Calculated properties

Calculations on a complex of C substituting for N and the H interstitial (C_N–H_i) in beta-silicon nitride (P63/m, #176) (charge -1, spin 1/2, on the N site with 3 Si at a mean 1.74 Å, about Cs symmetry, nucleus: N with 3 Si at 1.70 to 1.73 Å, 1.73 Å from the atom with the most spin) with r2SCAN on HSE06 geometries (remark: this charge is never the stable one; in a test radical the isotropic part was over 25% off the all-electron value) yield an a_iso(¹⁴N) of 60.3 MHz and a dipolar hyperfine coupling T of ¹⁴N (A∥ = A_iso + 2T) of 2.32 MHz. With ωB97M-V/SMD//B3LYP-D4 with no outer waters, we obtain for aqueous [Au(C6H5N3)(H2O)3]³⁺ (square planar, singlet, ligand bound by 1 ring N, protonated at ring N; ligand, in any protonation state: benzotriazole) a Wiberg bond order of the Au–N(ring) bond of 0.52, a minimum Au–water Wiberg bond order of 0.33 and a max. WBI(Au–OH2) of 0.40.